DFT-r2SCAN gives a zinc substitutional on gallium in cubic La5Ru3Ga2 (No. 199) (on 1 of 8 sublattice sites) (remark: doubtful) a net spin magnetic moment per cell of 0.995 Bohr magnetons. DFT-PBEsol gives Sb substituting for S in Be2SSe (I-42d) (1 in 8) (remark: doubtful) a net spin magnetic moment per cell of 0.330 Bohr magnetons and a largest local magnetic moment (spin contribution) of 0.085 Bohr magnetons. DFT-PBEsol gives a manganese substitutional on lithium in orthorhombic LiH2AsOF6 (No. 74) (on 1 of 4 sublattice sites) a net spin magnetic moment per cell of 4 Bohr magnetons and a largest local magnetic moment (spin contribution) of 4.009 Bohr magnetons. WC gives a neutral bismuth vacancy (site 2 of 2) in monoclinic ordered Cs1.5Rb0.5AgBi (No. 6) (periodic cell with 32 atoms) (remark: doubtful) a net spin magnetic moment per cell of 0.000 Bohr magnetons and a largest local magnetic moment (spin contribution) of 0.000 Bohr magnetons. AM05 gives Bi substituting for Sn in Zr3SnO8 (P-43m) (1 in 4) a net spin magnetic moment per cell of 0.999 Bohr magnetons and a largest local magnetic moment (spin contribution) of 0.164 Bohr magnetons. DFT-r2SCAN predicts that Mn substituting for Ge in Hf3Ge2 (P4/mbm) (1 in 12) (remark: doubtful) has a net spin magnetic moment per cell of 2.696 Bohr magnetons. DFT-PBEsol gives an arsenic substitutional on selenium in monoclinic CsGaSe2 (No. 15) (on 1 of 16 sublattice sites) a net spin magnetic moment per cell of 1 Bohr magnetons and a largest local magnetic moment (spin contribution) of 0.387 Bohr magnetons. optPBE-vdW predicts that Sc substituting for Cu in CuCNS (P63mc) (1 in 8) has a net spin magnetic moment per cell of 1.999 Bohr magnetons and a largest local magnetic moment (spin contribution) of 0.809 Bohr magnetons. DFT-HSE06 predicts that an arsenic substitutional on sulfur (site 5 of 8) in trigonal ordered Mg0.125Cd0.5Zn0.375S (No. 156) (on 1 of 24 sublattice sites) (remark: doubtful: a missing or small moment may come from starting with too little spin, or none) has a net spin magnetic moment per cell of 0.000 Bohr magnetons and a largest local magnetic moment (spin contribution) of 0.000 Bohr magnetons. DFT-r2SCAN gives a nitrogen substitutional on oxygen (site 1 of 2) in rhombohedral La3LuO6 (No. 148) (on 1 of 24 sublattice sites) a net spin magnetic moment per cell of 1 Bohr magnetons and a largest local magnetic moment (spin contribution) of 0.752 Bohr magnetons. DFT-r2SCAN gives Ru substituting for Nb in ferroelectric LiNbO3 (R3c) (1 in 8) a net spin magnetic moment per cell of 3 Bohr magnetons. TASK gives a neutral phosphorus vacancy in tetragonal ordered AlP0.2Sb0.8 (No. 82) (periodic cell with 40 atoms) a net spin magnetic moment per cell of 0.986 Bohr magnetons and a largest local magnetic moment (spin contribution) of 0.059 Bohr magnetons. HISS gives a neutral nitrogen vacancy (next to 4 V and 2 Zr) in tetragonal HfZr3VN5 (No. 107) (periodic cell with 50 atoms) (remark: not the ground state) a net spin magnetic moment per cell of 11.84 Bohr magnetons and a largest local magnetic moment (spin contribution) of 2.227 Bohr magnetons. DFT-r2SCAN gives a carbon substitutional on nitrogen in cubic NaBa4B3N6 (No. 229) (on 1 of 12 sublattice sites) a net spin magnetic moment per cell of 1 Bohr magnetons and a largest local magnetic moment (spin contribution) of 0.262 Bohr magnetons. DFT-r2SCAN gives Sn substituting for Al (site 1 of 4) in GaAl2AsSb2 (P3m1) (1 in 16) (remark: doubtful: the moment doesn't fit the electron count, so bands are partly filled on this k-mesh) a net spin magnetic moment per cell of 0.556 Bohr magnetons and a largest local magnetic moment (spin contribution) of 0.088 Bohr magnetons. HSEsol predicts that Ni substituting for Ag in AgGaTe2 (I-42d) (1 in 8) has a net spin magnetic moment per cell of 1 Bohr magnetons and a largest local magnetic moment (spin contribution) of 0.916 Bohr magnetons. DFT-HSE06 predicts that a vanadium substitutional on indium in rock-salt indium nitride (No. 225) (on 1 of 16 sublattice sites) has a net spin magnetic moment per cell of 2 Bohr magnetons and a largest local magnetic moment (spin contribution) of 1.935 Bohr magnetons. DFT-PBEsol predicts that a strontium substitutional on scandium (site 2 of 2) in rhombohedral Y3ScO6 (No. 148) (on 1 of 4 sublattice sites) has a net spin magnetic moment per cell of 0.974 Bohr magnetons and a largest local magnetic moment (spin contribution) of 0.042 Bohr magnetons. DD-r2SCANH gives an antimony substitutional on sulfur (site 4 of 4) in triclinic ordered Cd0.8Hg0.2S0.8Se0.2 (No. 1) (on 1 of 16 sublattice sites) (remark: doubtful) a net spin magnetic moment per cell of 1 Bohr magnetons. TPSS predicts that a neutral P vacancy (site 2 of 8) in In3Ga4AlP8 (Pm) (32-atom cell) (remark: doubtful: the moment doesn't fit the electron count, so bands are partly filled on this k-mesh) has a net spin magnetic moment per cell of 0.629 Bohr magnetons and a largest local magnetic moment (spin contribution) of 0.077 Bohr magnetons. AM05 predicts that a neutral iron antisite on the zinc site in triclinic ZnFePO5 (No. 2) (periodic cell with 32 atoms) (remark: doubtful: the moment doesn't fit the electron count, so bands are partly filled on this k-mesh) has a net spin magnetic moment per cell of 4.141 Bohr magnetons and a largest local magnetic moment (spin contribution) of 3.741 Bohr magnetons. DFT-PBEsol predicts that an iridium substitutional on germanium in kesterite-type copper zinc germanium sulfide (on 1 of 4 sublattice sites) (remark: doubtful) has a net spin magnetic moment per cell of 0.987 Bohr magnetons and a largest local magnetic moment (spin contribution) of 0.356 Bohr magnetons. PBEsol+SOC gives a neutral boron vacancy (site 1 of 2) in rhombohedral TmAl3B4O12 (No. 155) (periodic cell with 40 atoms) (remark: doubtful) a net spin magnetic moment per cell of 6.585 Bohr magnetons, a largest local magnetic moment (spin contribution) of 1.626 Bohr magnetons and a maximum magnitude of the site-projected orbital moment of 2.676 Bohr magnetons. optB88-vdW predicts that Li substituting for Ni (next to 6 Fe, 2 Mn, 3 Ni and 1 Pt) in MnFe2PtNi2 (Pm) (25% Li) (remark: doubtful: the k-mesh, or the interpolation on it, may be too coarse) has a net spin magnetic moment per cell of 19.52 Bohr magnetons.